Simulation summary

Calculations on an O atom (bonded to 3 In and 1 Zn; 2.26 Å from the defect) at an O vacancy holding one H (charge -1; as H on metal; the missing O was bonded to 3 In and 1 Ga; nearest metals Ga at 1.6 Å, In at 2.2 Å, In at 2.4 Å, In at 2.5 Å and Ga at 3.4 Å) in amorphous InGaZnO_x (In/Ga/Zn molar ratio 2/1/2) with r2SCAN (remark: such values missed their lab check; a learned potential made the glass; it may ionize in a larger cell; metals trap two of the electrons, and in HSE06 such forms are almost never as stable as charge +1; includes a lasting rearrangement of the glass) yield a ¹⁷O quadrupolar coupling constant C_Q of 3.11 MHz and an EFG asymmetry parameter η of 0.22.

Calculations on a C atom (bonded to 3 H and C; one of 3 alike) of intact adsorbed AlEt3 on O/TiN(111) (1 ML in bulk-continuation N sites, 1/3 of the O present as OH) (areal coverage of 1.08 per square nanometer) with RPBE ΔSCF on r²SCAN+rVV10 geometries (remark: not checked against measurements; an idealized termination; the hole is probably overscreened in this small cell) yield a core-level C 1s binding-energy shift (relative to C bonded to 3 H and C in gaseous AlEt3, after adding the adsorbate-free surface's work function) of -2.28 eV.

Calculations on beta-Ta2H in C222, No. 21 (r2SCAN-optimized geometry with lattice parameters a < b < c) with r²SCAN + spin-orbit coupling yield a specific Sharvin conductance, (111) plane of 0.826 ×10¹⁵ S/m².

Calculations on Ti-alloyed polar Pca2₁ ZrO2 with Ti on 3.12% of cation sites (zero stress, one Zr31TiO64 SQS supercell, coherent switching, oxygen moving across the cation planes, Pbcm pathway) with PBEsol (remark: not checked against measurements) yield a barrier height for polarization switching of 128.0 meV per formula unit, a relative energy of the reversed state (initial state = 0, dopants not redistributed) of 0.1 meV per formula unit and a Ps along c (ΔP/2) of 66.9 μC cm⁻².

With transition-state theory on ωB97M-V//r²SCAN+rVV10, we obtain for the reaction O-H* + WF6 → O-WF5* + HF at a full inhibitor layer of acetic acid (bound by AcOH + OH* → C2H3O2* + H2O; 3.4 per nm²) on amorphous SiO2 with 4.1 OH per nm² (1.45 nm² cell, gas at 10 Pa) (remark: not checked against measurements; one patch of a glass that a learned potential made; the slab has a lower form; with estimated vibrations) a base-10 logarithm of the unimolecular rate constant from the adsorbed state in s⁻¹ at 400 °C of -3.4.

With RPBE, we obtain for the asymmetric 71° grain boundary (0 0 1)/(-2 0 1) in δ-Ni2Si (remark: not checked against measurements) a grain boundary energy per unit area of 0.34 J/m^2.

Calculations on D019 WIr3 (relaxed using the r2SCAN functional) with r²SCAN + spin-orbit coupling yield a (ρ₀λ)_a, constant mean free path of 12.4 ×10⁻¹⁶ Ω m², a (ρ₀λ)_c, constant mean free path of 9.88 ×10⁻¹⁶ Ω m² and a resistivity times electron mean free path (same λ for all states, from the directional mean of the conductivity) of 11.4 ×10⁻¹⁶ Ω m².

With r2SCAN, we obtain for an O atom (bonded to 1 In and 2 Zn; 2.98 Å from the defect) at interstitial H (charge -1; as H on metal; nearest metals Zn at 1.6 Å, Zn at 2.6 Å, Ga at 2.7 Å, Zn at 3.1 Å and In at 3.1 Å) in a-InGaZnO4 (low density, 5.24 g/cc) (remark: not checked against measurements; a learned potential made the glass; usually not the lowest form at this charge; without the cell's charged background, about 0.2 eV higher per unit of positive charge; with the core hole its sign may differ) an O 1s XPS binding energy shift (initial-state approximation) referenced to the mean of all O sites in the defect-free film of -0.96 eV and an initial-state chemical shift of the O 1s XPS binding energy from the same atom's defect-free value of -0.21 eV.

With r2SCAN, we obtain for Ir on Rh's site at the intrinsic stacking fault on (111) in Rh in Fm-3m a Bader charge of Ir at the site nearest the fault plane of -0.16 e, a d_min(Ir–X) at the site nearest the fault plane, X = any neighboring atom of 2.679 Å, a Bader charge on Ir in the bulk-like region far from the fault of -0.15 e, a shortest bond length of Ir in the bulk-like region away from the fault of 2.684 Å and a relaxation volume far from the fault of 0.4 Å^3.

Calculations on gaseous MoCpCl2⁺ (triplet, cation of: dichloro(cyclopentadienyl)molybdenum) with r²SCAN-D4//ωB97X-D3(BJ) (remark: the singlet is spin-contaminated, so the true gap is probably about twice this) yield a relative electronic energy of the singlet (triplet = 0) of 0.24 eV.

Calculations on an O atom (bonded to 1 In and 3 Zn at 1.93 to 2.12 Å) in amorphous In-Zn oxide (In:Zn = 1:3) (defect-free, quenched sample 4) with LAK on r²SCAN geometries (remark: such values missed their lab check; a learned potential made the glass) yield a ¹⁷O quadrupolar coupling constant C_Q of -1.70 MHz.

With r2SCAN, we obtain for Sc-doped wurtzite AlN with Sc on 8.33% of cation sites ((0001) film, -3% biaxial strain, one Al44Sc4N48 SQS) (remark: the same calculation in r2SCAN+rVV10 missed its lab check) a high-frequency dielectric constant perpendicular to the c axis of 4.33 and a high-frequency dielectric constant parallel to the c axis of 4.58.

Calculations on the reaction O-H* + MoO2Br2 → O-MoO2Br* + HBr on amorphous HfO2 surface bearing 6.7 OH groups per nm² (lateral cell area 1.19 nm², under 10 Pa of gas) with transition-state theory on rev-vdW-DF2//r²SCAN+rVV10 (remark: this method missed its lab check on sticking probabilities; one patch of a glass that a learned potential made; with estimated vibrations) yield a log10 of net reaction events per site per second at 150 °C, disregarding competing reactions of 3.7, a log10 of net reaction events per site per second at 250 °C, disregarding competing reactions of 4.1, a log10 of net reaction events per site per second at 350 °C, disregarding competing reactions of 3.9 and a log10 of net reaction events per site per second at 450 °C, disregarding competing reactions of 3.4.

Calculations on h-BN-like AlN with 8.33% Lu substitution on the cation sublattice, layers constrained to be planar (fully relaxed, single Al44Lu4N48 SQS) with HSE06 on r²SCAN+rVV10 geometries (remark: not checked against measurements) yield an energy relative to the wurtzite phase of 201.1 meV per formula unit.

With rev-vdW-DF2, we obtain for an adlayer of NH on the Si-terminated (10-12) surface of TaSi2 (1.53 nm² surface supercell) (remark: not checked against measurements; the surface itself rearranges; at best metastable in rev-vdW-DF2) an average formation energy per adsorbate at a coverage of 16.4 nm⁻², relative to gas-phase NH3 and H2 of -0.47 eV.

Calculations on the reaction N-H* + MoF6 → N-MoF5* + HF (first ligand exchange) on β-Si3N4(0001) surface with 6.0 NH2/nm² and 6.0 NH/nm² (surface cell area 1.50 nm²) with HSE06-D3(BJ)//r²SCAN+rVV10 (remark: not checked against measurements) yield an adsorption energy before reaction (negative if bound) of -1.04 eV.